Simulation summary

4H-SiC, vanadium dopant on a silicon site neighboring a carbon interstitial, 4H polytype, charge +1, spin 1, on the quasi-cubic site of Si, about C3v symmetry, nucleus: Si with 4 C at 1.85 to 1.96 Å and 1 V at 2.58 Å, 2.58 Å from the atom with the most spin, mean of 3 alike
functional: DD-PBE0 on HSE06 geometries
remark: the ground state is unsure; the isotropic part lacks core polarization
Si-29 contact hyperfine constant: -10.5 MHz
anisotropic HF interaction constant b for ²⁹Si (defined by A∥ = a + 2b): -1.56 MHz